Task: estimate the DFT-PBE result for HfNbP2 [P-3m1, No. 164] (P-3m1 order with 25% unlike pairs) (remark: doubtful: it includes the strain energy of another functional's geometry).
Answer: relative energy E_rel (reference: P-6m2 ordering) 10.72 meV atom⁻¹

Task: estimate the PBE+D3(BJ) result for WSSe [P-3m1, No. 164].
Answer: relative energy E_rel (reference: P-6m2 ordering) -2.065 meV atom⁻¹

Q: What does PET-MAD-S 1.6 (machine-learned potential) give for LiPb [Fdd2, No. 43]?
A: The relative energy E_rel (reference: P-6m2 ordering) is 16.40 meV atom⁻¹.